Calculated properties

Q: What does r2SCAN give for O on As's site in zinc-blende AlAs (F-43m) (charge -1, Cs symmetry, local vibrational mode: the 7th highest of 8, mostly of atoms other than the defect's O, in a phonon gap)?
A: The mode kinetic energy fraction on Al at 1.98 Å from the defect's O is 0.29, the largest single-atom fractional contribution to the kinetic energy of the mode among 3 nearby arsenic atoms is 0.08, the fractional contribution of the defect's oxygen atom to the kinetic energy of the mode is 0.06, the squared amplitude of the normalised mass-weighted eigenvector on a nearby As atom (2nd largest value among 3 such atoms) is 0.06, the mode kinetic energy fraction on Al at 1.85 Å from the defect's O is 0.03 and the normalised kinetic energy distribution (KED) weight of the As atom contributing 3rd most to the mode out of 3 nearby is 0.03.

Task: estimate the r2SCAN result for the F-O pair (Fᵢ–O_N) in wurtzite GaN (P6₃mc, no. 186) (charge 0, Cs symmetry, local vibrational mode: the highest of 5, mostly of atoms other than the defect's O and F) (remark: may lie within the host's longitudinal optical band).
Answer: mode kinetic energy fraction on N at 2.35 Å from the defect F atom (higher value of 2 such neighbors) 0.42, kinetic energy distribution (KED) fraction for the more weakly contributing of 2 N atoms located 2.35 Å from the defect F 0.39 and fractional contribution of the defect's fluorine atom to the kinetic energy of the mode 0.07

Q: What does r2SCAN give for Bi on Ge's site next to interstitial H in diamond-cubic Ge (Fd-3m) (at the measured lattice, charge 0, C3v symmetry, local vibrational mode: the highest of 2, mainly a stretch of Ge-H) (remark: the cell may be too small)?
A: The fractional contribution of the defect's hydrogen atom to the kinetic energy of the mode is 0.99 and the angular deviation from ⟨111⟩ of the motion of the hydrogen atom in the defect is 0 °.

Q: What does r2SCAN give for the Si-N pair (SiGa–NP) in zinc-blende GaP (charge -1, Cs symmetry, local vibrational mode: the 6th highest of 8, mostly of atoms other than the defect's Si and N, in a phonon gap)?
A: The higher of the kinetic energy distribution (KED) fractions for the 2 phosphorus atoms 2.43 Å from the defect's silicon is 0.18, the mode KE fraction on one P at 2.43 Å from defect Si (lower of 2 values) is 0.13, the fraction of the mode's kinetic energy on a nearby P atom (larger contribution of 2 such atoms) is 0.13 and the fractional contribution of a nearby phosphorus atom to the kinetic energy of the mode (lesser of 2 such contributions) is 0.10.